First-principles data

We ran ωB97M-V/SMD//B3LYP-D4 on the aqueous oxidation of the Ge-Ge bond of Ge(GeH3)F2-GeH3 (a cluster model of germanium) by HO2⁻ (3 further explicit waters, etchant at 1 mol/L, multistep oxidation) (remark: this method missed its lab check; probably too high, as this functional overestimates saddles with a long O-O bond) and found that its electronic energy of the second transition state relative to the separated reactants (Ge-O forms, Ge-Ge breaks, O-O breaks and H transfer) is -1.7 kJ/mol.

We ran ωB97X-D3(BJ) on gaseous Mo(MeCp)(CO)⁺ (triplet, cation of: carbonyl(methylcyclopentadienyl)molybdenum) and found that its ZPE correction is 3.292 eV.

We ran ωB97M-V//PBE0-D3(BJ) on the gas-phase reaction CH2F2 → CH2F + F and found that its BDE_298 is 497.1 kJ mol⁻¹, its ΔrG (298 K, 1 bar) is 455 kJ mol⁻¹, its ΔrG (500 K, 1 bar) is 425 kJ mol⁻¹ and its ΔrG (700 K, 1 bar) is 394 kJ mol⁻¹.

We ran PBE0-D3(BJ) on the gas-phase reaction [AlEtCl2]2 → 2 AlEtCl2 and found that its enthalpy of dissociation at 298 K is 137.7 kJ mol⁻¹ and its reaction entropy change at 298 K, 1 bar is 202 J/(mol K).

When La on Mg's site in MgO (space group Fm-3m) (charge +1) is calculated with DFT-HSE06, the La self-force constant (same in all directions) is 23.5 eV/Å².

We ran rev-vdW-DF2 on the Ir(CH2CHCH2)3* + O* → Ir(CH2CHCH2)2(CH2CCH2)* + OH* step on the (111) surface of Ir (remark: this method puts whole depositions too far uphill) and found that its reaction energy for separately adsorbed reactants and products is -2.67 eV.

When the fluorine–tin complex (F_O–Sn_Si) in low quartz (silicon(IV) oxide) (charge +1) is calculated with DFT-r2SCAN (remark: such values missed their lab check), the initial-state ΔBE(Si 2p) vs. defect-free crystal (single atom at r = 3.4 Å from defect center) is 0.68 eV, the initial-state ΔBE(O 1s) vs. defect-free crystal (single atom at r = 3.4 Å from defect center) is 0.73 eV, the initial-state ΔBE(O 1s) vs. defect-free crystal (single atom at r = 3.5 Å from defect center) is 2.84 eV, the initial-state ΔBE(O 1s) vs. defect-free crystal (single atom at r = 3.7 Å from defect center) is 0.74 eV, the initial-state O 1s BE shift vs. pristine bulk (one atom at 4.1 Å from the defect center, lower-valued of 2 distinct environments there) is 0.75 eV and the O 1s BE shift vs. defect-free bulk in the initial-state approximation (single atom 4.1 Å from the defect centre, higher-valued of 2 environments at this distance) is 1.31 eV.

We ran RPBE on rescaled r2SCAN geometries on a free-standing 0.23 nm thick (100) film of ZrN (space group Fm-3m) (1 atomic layer) (remark: a slightly lower magnetic state may exist) and found that its density of states at the Fermi level is 0.920 states/(eV atom).

When an H atom (neighbours Zn at 1.71 Å (which has 3 O), Zn at 1.82 Å (4 O), Zn at 2.12 Å (4 O); nearest O at 2.51 and 2.62 Å) at interstitial H (charge 0; as H on metal; nearest metals Zn at 1.7 Å, Zn at 1.8 Å, Zn at 2.1 Å, Zn at 3.0 Å and Zn at 3.1 Å) in non-crystalline In-Zn oxide of metal composition In:Zn = 1:5 is calculated with DFT-r2SCAN (remark: a learned potential made the glass; the structure isn't a minimum in HSE06; this form is never the stable one in HSE06), the s contribution to the local spin moment in the PAW sphere is 0.115 electrons.

We ran a collision-limit estimate on PBE0-D3(BJ) on the gas-phase reaction TeH(OtBu) → TeH + OtBu (remark: not checked against measurements; spin-orbit coupling is treated only roughly) and found that its log₁₀ of the upper-bound high-pressure-limit rate coefficient in s⁻¹ at 200 °C is -4.0, its log₁₀ of the upper-bound high-pressure-limit rate coefficient in s⁻¹ at 300 °C is -0.2 and its log₁₀ of the upper-bound high-pressure-limit rate coefficient in s⁻¹ at 400 °C is 2.4.

When wurtzite ZnO with La on 8.33% of the cation sites and compensating vacancies on 4.17% of the cation sites (stress-free, one quasi-random Zn42La4O48 cell) is calculated with DFT-PBEsol (remark: not checked against measurements), the cell length a is 3.246 Å and the lattice parameter c is 5.304 Å.

When the product complex of the gas-phase reaction WF6 + Si(OH)(OSiH3)3 → W(OSi(OSiH3)3)F5 + HF (singlet; second reactant: a molecular model of a lone silanol; surface modeled: silica) is calculated with ωB97X-D3(BJ), the hydrogen–fluorine distance for the bond that the reaction forms is 0.94 Å and the Mayer bond index of the H-F bond that the reaction creates is 0.92.

We ran ωB97M-V//ωB97X-D3(BJ) on the breakup of the free RhF(NH2)⁻ ion into separated RhF and NH2⁻ fragments (remark: not checked against measurements) and found that its dissociation energy at 0 K is 3.98 eV.

When sulfur incorporated on the oxygen sublattice in IGZO (ZnInGaO4) (space group R3m, no. 160) (ordered model, (1 Ga + 3 Zn)-coordinated O site, neutral, 1e20 defects/cm³) is calculated with r2SCAN + T-matrix and Boltzmann transport (remark: this method missed its lab check; the real, disordered material conducts heat much less well), the lattice thermal conductivity perpendicular to the c axis at 300 K is 23.4 W/m·K and the κL ∥ c at 300 K is 18.3 W/m·K.

When N on O's site next to a vacancy of O in monoclinic HfO2 (space group P21/c) (charge 0, spin 1/2, on the O site with 4 Hf at a mean 2.20 Å and the O site with 3 Hf at a mean 2.08 Å, about C1 symmetry, nucleus: O with 3 Hf at 2.05 to 2.12 Å, 3.62 Å from the atom with the most spin) is calculated with r2SCAN on HSE06 geometries (remark: in a test radical the isotropic part was over 25% off the all-electron value), the ¹⁷O isotropic hyperfine coupling constant is -13.0 MHz and the ¹⁷O dipolar hyperfine coupling T (A∥ = a_iso + 2T) is -3.36 MHz.

We ran LAK on r2SCAN geometries on a Ga atom (bonded to 4 O; 3.55 Å from the defect) at an O vacancy holding one H (charge -1; as H on metal; the missing O was bonded to 3 In; nearest metals In at 1.5 Å, In at 2.2 Å, Ga at 2.5 Å, In at 2.7 Å and In at 3.5 Å) in amorphous In-Ga-Zn oxide (In:Ga:Zn = 3:1:2) (remark: such values missed their lab check; a learned potential made the glass; it may ionize in a larger cell; metals trap two of the electrons, and in HSE06 such forms are almost never as stable as charge +1; includes a lasting rearrangement of the glass) and found that its ⁷¹Ga C_Q is -10.8 MHz.

When the reaction Y(hfac)* + F* + Hhfac(g) → Y(hfac)2* + HF(g) at a top Y atom (originally bonded to 8 F) on YF3 (010) (1.66 nm² cell) is calculated with r2SCAN+rVV10 (remark: not checked against measurements; a state may be metastable), the ΔE_uptake of the ligand is -0.22 eV.

We ran r2SCAN+rVV10 on the reaction Si-H + HF → Si-F + H2 of one molecule with one Si-H bond in a-SiCN:H with 21 at.% H (modeled as Si46N32C26H28) (at one 1.47 Å bond picked for a low transition state, with the attacked Si bonded to 1 H, 2 N and 1 C, and the leaving H to 1 Si, in the product) (remark: the glass is a bond-switching model) and found that its separation between the Si under attack and the incoming molecule's F is 1.62 Å.

When iridium incorporated on the gallium sublattice in wurtzite gallium mononitride (space group P63mc, no. 186) (charge +2, no free-carrier scattering, 1e20 defects/cm³, averaged over directions) is calculated with HSE06 (partly with r2SCAN force constants) + T-matrix and Boltzmann transport (remark: the same calculation in r2SCAN missed its lab check on dopants that give free carriers; the defect's scattering is probably a little low; from a small supercell, whose images affect the defect strongly), the lattice contribution to the thermal conductivity at 200 K is 122 W/m·K, the lattice contribution to the thermal conductivity at 400 K is 70.3 W/m·K and the lattice contribution to the thermal conductivity at 600 K is 52.2 W/m·K.

We ran PBE0-D3(BJ)//ωB97X-D3(BJ) on gaseous OsI⁻ (quintet, anion of: osmium monoiodide) (remark: the triplet is spin-contaminated, so the true gap may differ much) and found that its ΔE_elec(triplet − quintet) is 0.60 eV.

When the gas-phase reaction HfCpCl3 + HOSiH2OSiH2OH → Hf(OSiH2OSiH2OH)CpCl2 + HCl (second reactant: a molecular model of a pair of neighbouring silanols; surface modeled: silica) is calculated with r2SCAN-D4//ωB97X-D3(BJ) (remark: not checked against measurements; the saddle lies below the separated products; a proton relay through the neighboring OH wasn't searched, and can be far lower; another of the model's groups binds in the highest saddle, which may lie too low), the H(TS) − H(separated reactants) at 298 K on the singlet (S = 0) surface is -36.9 kJ mol⁻¹.

When an oxygen divacancy (V_O–V_O) in hafnon (hafnium(IV) silicate) (charge +1, spin 1/2, about C2v symmetry, nucleus: Hf with 7 O at 2.03 to 2.25 Å, 3.67 Å from the atom with the most spin, mean of 2 alike) is calculated with DFT-HSE06 (remark: hardly checked against measurements for such a metal; the orbital term is left out, and may be large; the isotropic part lacks core polarization), the smallest-magnitude principal value of the ¹⁷⁷Hf hyperfine tensor is 30.6 MHz, the hafnium-177 hyperfine interaction tensor eigenvalue with the middle absolute value is 33.3 MHz and the hafnium-177 hyperfine interaction tensor eigenvalue farthest from zero is 46.8 MHz.

We ran RPBE//rev-vdW-DF2 on *BN(C(CH3)(NCH3))(CH3) dissociation to *Me-amd + *B on Ru(0001) (Me-amd: N,N'-dimethylacetamidinate) (remark: not checked against measurements) and found that its reaction energy for separately adsorbed reactants and products is 0.98 eV.

When an O atom (bonded to 1 In and 3 Zn at 1.96 to 2.18 Å) in non-crystalline In–Ga–Zn oxide with [In]:[Ga]:[Zn] = 5:1:6 (defect-free, quenched sample 4) is calculated with DFT-r2SCAN (remark: such values missed their lab check; a learned potential made the glass), the C_Q(¹⁷O) is -1.62 MHz and the electric field gradient asymmetry parameter is 0.67.